Compound	Symmetry	System	Method	Energy of the defect's acceptor level (E_VBM = 0) [eV]	Ionisation energy of the defect's deepest level with respect to the closer band edge [eV]
Cu₂InAlSeS₃	No. 1	Co replacing In (CoIn)	r²SCAN, against HSE06's band edges	0.79	0.79
Ba₃ScBi₃	No. 64	Na replacing Ba (NaBa)	r²SCAN+rVV10, against HSE06's band edges	0.12	0.12